Crystal	Symmetry	System	measured	Theory	Result
BaP$_{4}$Pt$_{2}$	Immm	-	-	PET-OMat-S (machine-learned potential)	lowest zone-centre optic mode frequency (negative when imaginary) 63.61 cm^-1
zinc-blende beryllium oxide	-	(001) in-plane biaxial strain of +1.5%	unstrained BeO (P63mc): thermal conductivity 210 W/(m K) (300 K), thermal conductivity 270 W/(m K) (ceramic, 298 to 573 K); unstrained BeO (bromellite, P63mc): thermal conductivity 370 W/(m K) (in the basal plane); unstrained BeO (wurtzite, P63mc): electronic permittivity 2.95	DFT (PBEsol)	lowest zone-centre optic mode frequency (negative when imaginary) 698.1 cm^-1; mean high-frequency relative permittivity 3.140; κ$_{l}$,avg (300 K) 391.7 W/(m K); κ$_{L}$ perpendicular to c at 300 K 393.0 W/(m K); c-axis component of the lattice thermal conductivity tensor at 300 K 389.1 W/(m K); isotopically pure lattice thermal conductivity κ$_{pure}$ at 300 K, averaged over x, y and z 401.9 W/(m K)
AuI$_{4}$Rb$_{5}$	I4/mmm	-	-	PET-MAD-S 1.6+D3(BJ) (machine-learned potential)	lowest zone-centre optic mode frequency (negative when imaginary) 13.28 cm^-1
B$_{2}$NiPr	Amm2	lattice parameters set to PrNiC$_{2}$ values	-	DFT (PBEsol)	lowest zone-centre optic mode frequency (negative when imaginary) 123.6 cm^-1